Simulation summary

Ta₂Au intermetallic (Fmmm, no. 69) | rev-vdW-DF2 | theoretical E_gap 0.0 eV
CaSn₃S₄ (calcium tin sulfide) (Cmmm, no. 65), point defect P_S (next to 2 Ca and 4 Sn), 1 in 16 | HSE06 | theoretical ε(lowest unoccupied) − ε(highest occupied) 0.000 eV
TaWC2 (P-6m2), (11-20) surface, 7.4 Å film | HSE06 | theoretical E_gap 0.0 eV
ordered Ti₅Ge₁.₅Si₁.₅ (P6̄2m, no. 189), point defect Ni_Si, 1 in 6 | LDA | electronic DOS in a window of about ±0.4 eV centered on the Fermi energy 0.823 states/eV per atom
Mg2CdZnTe4 (Pmm2), neutral Zn-on-Te antisite (next to 2 Cd and 2 Mg), 32-atom cell | PBE0+SOC | theoretical largest gap near E_F 2.016 eV | theoretical ε(lowest unoccupied) − ε(highest occupied) 2.016 eV
MgAl2O4 (R3m) | r²SCAN | formation energy from the elements -3.2 eV/atom [experimental value: MgAl2O4 (spinel, Fd-3m): formation enthalpy = -553.1 kcal/mol (298.15 K, equilibrium)]
Zn5SeTe4 (Cm), (010) surface, 4.2 Å film | r²SCAN | mean distance to the closest neighbouring atom 2.496 Å | extent of the slab's atomic coordinates along the surface normal 2.788 Å | minimum nearest-neighbour distance 2.374 Å
LT-TiPtGe, point defect Na_Pt, 1 in 8 | r²SCAN | substitutional energy 6.8 eV
TiTlSn intermetallic (P2₁/m, no. 11) | PET-OMat-S (machine-learned potential) | cell volume per atom 25 Å^3/atom
Ba₆NO₃F₂ (C2/m, no. 12), (010) surface plane, 5.9 Å film | vdW-DF3-opt2 (remark: doubtful: it includes the strain energy of another functional's geometry) | surface formation energy 0.6 J m-2
Zr2PtGe (P21/m) | PBEsol | electronic DOS in a window of about ±0.2 eV centered on the Fermi energy 0.783 states/eV per atom
Ge₄Si₃ (Imm2, no. 44), point defect In_Si (site 6 of 6), 1 in 12 | r²SCAN | length of lattice vector a 3.943 Å | b-axis lattice constant 3.943 Å | c-axis length 39.63 Å | ⟨d⟩ from the doped site to its 4 NNs 2.589 Å | change in cell volume per atom 2.115 %